{"compound": "OsAl", "space_group": "Pm-3m", "system": "Ar_i, minimum-energy Ar site, neighbors: 4 Al and 2 Os, with Os dislodged from host lattice sites", "method": "r²SCAN", "remark": "rough, from a coarse k-mesh", "Ω_rel [Å³]": 28.1}